Computed values

compound  space group  case  theory  EA [eV]
GaAl2As3 (100) surface  I-4m2  6.0 Å thick film  PBEsol  5.05
ordered Hf0.5Ti0.5O2 (001) surface  C2/m  19.5 Å thick film  optB88-vdW  5.40
BiGaTa2Se8  P2  nanosheet, 1 layer thick  optB88-vdW  5.43
LiGaGe-type LiZnSb (10-10) surface  -  15.5 Å thick film  PBE  3.90